## Al1 Ca1 F6 (Fm$\bar{3}$m, No. 225), (0 0 1)-oriented surface, 12.1 Å film
PBEsol results
γ$_{surf}$: 0.30 J m⁻²

## As2 S5 (C2/c, No. 15), Se$_{S}$ (site 2 of 3), 5% Se
r²SCAN+D3(BJ) results
computed largest gap near E$_{F}$: 1.488 eV
computed E$_{LUMO}$ − E$_{HOMO}$: 1.488 eV
measured: undoped As2 S5 (amorphous): optical gap 2.2 eV (optical absorption edge)

## Cu1 K2 S4 V1 (Fddd, No. 70), (1 0 0)-oriented surface, 4.0 Å film
HSE06 results
maximum site-projected spin moment: 2.341 Bohr magnetons

## C1 N1 Ti6 (P$\bar{3}$1c, No. 163), neutral v$_{C}$, 48-atom cell
r²SCAN+rVV10 results
remark: doubtful: the average over energy may be far from the value at the Fermi level itself, and can even change the other way
density of states N(E) averaged over approximately E$_{F}$ ± 0.4 eV: 0.830 states/eV per atom

## L21 TaNi$_{2}$Ga, (1 1 0)-oriented surface, 4.2 Å film
r2SCAN results
density of states N(E) averaged over approximately E$_{F}$ ± 0.2 eV: 0.546 states/eV per atom

## Sc2ZrS3 (P63/mmc), neutral S interstitial, 36-atom cell, from the pure elements
PET-OMat-S (machine-learned potential) results
ΔE$_{f}$: 1.47 eV

## Au1 Pd2 Pt1 (C2/m, No. 12), (11$\bar{2}$0)-oriented surface, 8.3 Å film
PBEsol results
work function Φ: 5.15 eV

## Mo1 N7 Ti4 Zr2 (P$\bar{1}$, No. 2)
r²SCAN-L results
density of states N(E) averaged over approximately E$_{F}$ ± 0.4 eV: 0.458 states/eV per atom

## AlB2-type NbB$_{2}$, Ba$_{Nb}$, 1 in 8
HSE06 results
remark: doubtful: it includes the strain energy of another functional's geometry
ΔE$_{sub}$: 7.94 eV

## Mo1 S3 Se1 Ta1 (R3m, No. 160)
r2SCAN results
remark: doubtful: the cells may differ in a second way, such as a distortion that only some of them made, so their differences needn't come from the stated change
density of states N(E) averaged over approximately E$_{F}$ ± 0.4 eV: 0.359 states/eV per atom

## Ag2 Cu1 Sb1 Te4 (I$\bar{4}$2m, No. 121)
SevenNet-l3i5 (machine-learned potential) results
bulk elastic modulus: 36 GPa

## Ir1 Si1 (P2$_{1}$/c, No. 14), (0 1 0)-oriented surface, 20.5 Å film
r²SCAN+SOC results
density of states N(E) averaged over approximately E$_{F}$ ± 0.2 eV: 0.196 states/eV per atom

## Ba3 Ca1 Te4 (P2/c, No. 13)
HSE06 results
E$_{form}$: -1.97 eV atom⁻¹

## Au3InGaSn (P21/m), neutral Sn vacancy, 24-atom cell
HSE06 results
density of states N(E) averaged over approximately E$_{F}$ ± 0.4 eV: 0.296 states/eV per atom

## As1 P1 Sb4 Y6 (Cmmm, No. 65)
r²SCAN-L results
average volume per atom: 27.6 Å3/atom

## Fe1 Y4 Zn3 (P4/mmm, No. 123), neutral Zn$_{Y}$ (8-fold site), 32-atom cell, from the pure elements
r2SCAN results
remark: doubtful: the run may have ended in a false, metastable or unconverged electronic or spin state
ΔE$_{f}$: 0.45 eV

## Ni2 Pt1 Sc3 (P4/mmm, No. 123)
MACE-MPA-0 (machine-learned potential) results
wavenumber of the lowest-lying optical phonon at the Brillouin zone centre (negative if imaginary): 75.09 cm^-1

## Cu1 In1 Rh1 Zr1 (F$\bar{4}$3m, No. 216), (1 1 0)-oriented surface, 11.3 Å film
LDA results
remark: doubtful: it includes the strain energy of another functional's geometry
γ$_{surf}$: 1.74 J m⁻²

## Y4Zn3Al (R-3m), (10-10) surface, 7.2 Å film
r2SCAN results
γ$_{surf}$: 1.31 J m⁻²

## Ca2 Co1 N2 Ni1 (Pmmm, No. 47)
HSE06 results
remark: doubtful: the cells may be in different spin or electronic states, so their differences needn't come from the stated change
density of states N(E) averaged over approximately E$_{F}$ ± 0.4 eV: 0.324 states/eV per atom

## Al2 Sr1 Te4, film with its surfaces parallel to the (100) planes, about 12 Å thick (on the ordered crystal's own axes), with Se for the outermost Te
WC results
E$_{vac}$ − E$_{CBM}$: 3.26 eV

## Cl1 Ga1 (C2/m, No. 12), free-standing 2D crystal, 3 layers
HSE06+D3 results
computed energy gap: 1.42 eV

## Br2 Cl4 Cs2 Sn1 (I4/mmm, No. 139)
HSE06 results
remark: doubtful
computed largest gap near E$_{F}$: 3.282 eV

## Ag1 Cu2 Y3 (P4/mmm, No. 123), (1 1 0)-oriented surface, 4.9 Å film
PBEsol results
density of states N(E) averaged over approximately E$_{F}$ ± 0.2 eV: 1.111 states/eV per atom

## Au2 Ge2 Sr3 (C2/m, No. 12), (0 0 1)-oriented surface, 21.7 Å film
PBEsol results
γ$_{surf}$: 0.84 J m⁻²

## La1 Rh4 Si4 Y1 (Cmmm, No. 65)
HSE06 results
density of states N(E) averaged over approximately E$_{F}$ ± 0.4 eV: 0.324 states/eV per atom

## Al2 Sc1 Si2 (P$\bar{3}$m1, No. 164)
PET-OMAD-S (machine-learned potential) results
bulk elastic modulus: 84 GPa

## Ge2 P2 Sr1 (R$\bar{3}$m, No. 166)
rVV10 results
second-order elastic constant C$_{44}$: 40.11 GPa
ν$_{VRH}$: 0.201

## Al1 As1 B4 N4 (I$\bar{4}$m2, No. 119)
HSE06 results
computed largest gap near E$_{F}$: 0.996 eV
computed E$_{LUMO}$ − E$_{HOMO}$: 0.996 eV

## Ga3 In1 Se4, Al$_{Ga}$ (site 3 of 3) in a sheet, 1 in 12
PBEsol results
remark: doubtful
ionization potential: 5.91 eV

## ScZn2Ge (P4/mmm), neutral Ge vacancy, 32-atom cell, from the pure elements
SevenNet-0 (machine-learned potential) results
ΔE$_{f}$: 1.39 eV

## In2 La6 N1 (Fm$\bar{3}$m, No. 225), (1 1 1)-oriented surface, 5.8 Å film
HSE06 results
remark: doubtful: it includes the strain energy of another functional's geometry
γ$_{surf}$: 0.77 J m⁻²